Computed values

Compound	Method	Remark	Migration barrier of the Ti self-interstitial [eV]
Ti self-diffusion in bulk hcp Ti	RPBE	the same calculation in r2SCAN missed its lab check	0.31